First-principles data

PBEsol gives GeSiSb2O (Cc, no. 9) a mean distance d_avg of the 3 nearest atoms from the Sb site of 2.654 angstrom.